HfZr2NbSe8 (I4/mmm) by DFT-PBEsol → volume 22.3 Å³/atom
Pb1 Y2 (P4/nmm) by DFT-r2SCAN → volume 29.8 Å³/atom
Ir8 Re1 (I4/mmm) by DFT-r2SCAN → volume 14.2 Å³/atom
Co2 Ti5 (C2/c), 5 GPa by DFT-r2SCAN (remark: doubtful: the cell's symmetry or starting geometry may have kept it from a lower structure) → volume 14.6 Å³/atom